- alpha-Al₂O₃ [R3̄c], iron replacing aluminum (FeAl), charge -2, spin 3/2, about C3 symmetry, nucleus: Al with 6 O at 1.77 to 2.03 Å, 3.1 Å from the atom with the most spin, mean of 3 alike: r²SCAN on HSE06 geometries (remark: the isotropic part lacks core polarization) isotropic ²⁷Al hyperfine coupling a 0.80 MHz, axial ²⁷Al hyperfine coupling b (A∥ = a + 2b) 0.67 MHz
- AlN, boron replacing aluminum (BAl), charge +1, spin 1/2, about Cs symmetry, nucleus: Al with 4 N at 1.86 to 1.88 Å, 1.88 Å from the atom with the most spin, mean of 2 alike: DD-PBE0 on HSE06 geometries (remark: the isotropic part lacks core polarization) isotropic ²⁷Al hyperfine coupling a -28.0 MHz, axial ²⁷Al hyperfine coupling b (A∥ = a + 2b) 1.23 MHz